First-principles data

Calculations on the (100) surface of UCuSb2 [P4/nmm] (8.6 Å film) with DFT (r2SCAN) yield a density of states within about 0.2 eV of the Fermi level of 0.647 states/eV per atom, a spin polarisation near the Fermi level of 45.70 % and a largest spin moment on one atom of 2.602 μB.
Calculations on triclinic TaBiO4 with DFT (LDA) (remark: doubtful: it includes the strain energy of another functional's geometry) yield an energy of formation of -2.6 eV per atom.